Simulation summary

Within r2SCAN+U+rVV10, Au1 Br6 Cu1 K1 (space group P1) is found to have a magnitude of the spin contribution to the copper magnetic moment in the presence of SOC of 0.46 Bohr magnetons.
Ag6 F8 Rh1 (space group R-3m) was studied in DFT-r2SCAN, where its Fermi-level density of states equals 0.20 per eV per atom.
Within DFT-HSE06, Ba2 Bi2 Sr1 (space group Ibam) is found to have a computed band gap Eg of 0.8 eV.
Within DFT-r2SCAN, Sc5Rh6In (space group Cmmm) is found to have a bulk modulus B of 155 GPa.
Within DFT-HSE06, O6 Se2 Sr1 Tl2 (space group C2/m) is found to have a computed lowest direct bandgap of 3.77 eV, a computed energy gap including spin-orbit interaction of 3.21 eV and a computed smallest direct gap including spin–orbit coupling (SOC) of 3.64 eV.
Within DFT-r2SCAN, Al1 Cd1 F6 Rb1 (space group Imma) is found to have a rubidium 4p occupation number per atom of 6.0, a normalized first moment of the occupied Rb 4p projected density of states about the VBM of -7.16 eV, a cadmium 4d occupation number per atom of 10, a normalized first moment of the occupied Cd 4d projected density of states about the VBM of -4.80 eV, an aluminum 3p occupation number per atom of 0.5 and a normalized first moment of the occupied Al 3p projected density of states about the VBM of -3.81 eV.
Within DFT-r2SCAN, Ag5 F12 Sc2 (space group C2/m) is found to have a net magnetic moment μ of 0.0 μB per atom.
Within r2SCAN+U+rVV10, Cu1 F2 O6 S2 (space group P-1) is found to have a mean atoms-in-molecules (AIM) charge on Cu of 1.43 e, a mean atoms-in-molecules (AIM) charge on S of 4.10 e, a mean atoms-in-molecules (AIM) charge on O of -1.36 e and a mean atoms-in-molecules (AIM) charge on F of -0.72 e.